Calculated properties

Crystal	System	Method	Remark	C_Q (e²qQ/h) of ¹⁷O [MHz]	EFG asymmetry parameter η
InGaZnO₄ (amorphous)	O atom (bonded to 1 In and 2 Zn; 2.98 Å from the defect) at interstitial H (charge -1; as a hydroxyl; nearest metals Zn at 2.5 Å, Zn at 2.5 Å, Ga at 2.7 Å, In at 2.9 Å and Ga at 3.0 Å)	r2SCAN	such values missed their lab check; a learned potential made the glass; it may ionize in a larger cell; metals trap two of the electrons, and in HSE06 such forms are almost never as stable as charge +1	4.38	0.34